## Ca2Pd4Sn3Sb (space group P-4m2)
DFT-r2SCAN results
interband ε2 at 0.5 eV: 53
interband ε2 at 0.75 eV: 49
interband ε2 at 1 eV: 48
interband ε2 at 1.25 eV: 25
interband ε2 at 1.5 eV: 16
interband ε2 at 2 eV: 9.0

## tetragonal CaLa3Mg2 (space group P4/mmm)
DFT-r2SCAN results
interband ε2 at 3 eV: 7.8
interband ε2 at 5 eV: 3.3

## TiCoPt2 (space group I4/mmm)
DFT-r2SCAN results
interband ε2 at 0.5 eV: 4.2
interband ε2 at 0.75 eV: 8.9
interband ε2 at 1 eV: 16
interband ε2 at 1.25 eV: 25
interband ε2 at 1.5 eV: 35
interband ε2 at 2 eV: 34

## orthorhombic Ta2Pd8Al (space group Immm)
DFT-r2SCAN results
interband ε2 at 0.5 eV: 32
interband ε2 at 0.75 eV: 27
interband ε2 at 1 eV: 27
interband ε2 at 1.25 eV: 28
interband ε2 at 1.5 eV: 25
interband ε2 at 2 eV: 31

## cubic Pd6In2B (space group Fm-3m)
DFT-r2SCAN results
interband ε2 at 0.5 eV: 35
interband ε2 at 0.75 eV: 26
interband ε2 at 1 eV: 57
interband ε2 at 1.25 eV: 48
interband ε2 at 1.5 eV: 35
interband ε2 at 2 eV: 18

## tetragonal Ba2CuN2 (space group I4/mmm)
DFT-r2SCAN results
interband ε2 at 3 eV: 2.4
interband ε2 at 5 eV: 3.6

## C1b MnAuSb
DFT-r2SCAN results
interband ε2 at 3 eV: 9.6
interband ε2 at 5 eV: 6.1

## tetragonal SrMg2AuGe (space group I4mm)
DFT-r2SCAN results
interband ε2 at 0.5 eV: 31
interband ε2 at 0.75 eV: 12
interband ε2 at 1 eV: 7.8
interband ε2 at 1.25 eV: 8.1
interband ε2 at 1.5 eV: 12
interband ε2 at 2 eV: 21

## tetragonal Ru4AlGe3 (space group P4/mmm)
DFT-r2SCAN results
interband ε2 at 0.5 eV: 25
interband ε2 at 0.75 eV: 8.2
interband ε2 at 1 eV: 4.6
interband ε2 at 1.25 eV: 5.3
interband ε2 at 1.5 eV: 8.5
interband ε2 at 2 eV: 13

## monoclinic Ag3Ga3Al2 (space group C2/m)
DFT-r2SCAN results
interband ε2 at 0.5 eV: 71
interband ε2 at 0.75 eV: 52
interband ε2 at 1 eV: 47
interband ε2 at 1.25 eV: 41
interband ε2 at 1.5 eV: 34
interband ε2 at 2 eV: 27

## PrAu3Al7 (space group R-3c)
DFT-r2SCAN results
interband ε2 at 3 eV: 22
interband ε2 at 5 eV: 6.9

## orthorhombic Li5URh6 (space group Cmmm)
DFT-r2SCAN results
interband ε2 at 3 eV: 17
interband ε2 at 5 eV: 7.2

## CaAg2Ga4 (space group C2/m)
DFT-r2SCAN results
interband ε2 at 3 eV: 14
interband ε2 at 5 eV: 4.1

## orthorhombic Ag2In8Ga3 (space group Cmmm)
DFT-r2SCAN results
interband ε2 at 0.5 eV: 188
interband ε2 at 0.75 eV: 113
interband ε2 at 1 eV: 81
interband ε2 at 1.25 eV: 61
interband ε2 at 1.5 eV: 40
interband ε2 at 2 eV: 20

## monoclinic Y3Ni4In7 (space group C2/m)
DFT-r2SCAN results
interband ε2 at 0.5 eV: 84
interband ε2 at 0.75 eV: 61
interband ε2 at 1 eV: 41
interband ε2 at 1.25 eV: 32
interband ε2 at 1.5 eV: 27
interband ε2 at 2 eV: 14

## CaPd5Sb3 (space group Cmcm)
DFT-r2SCAN results
interband ε2 at 0.5 eV: 67
interband ε2 at 0.75 eV: 55
interband ε2 at 1 eV: 38
interband ε2 at 1.25 eV: 29
interband ε2 at 1.5 eV: 24
interband ε2 at 2 eV: 15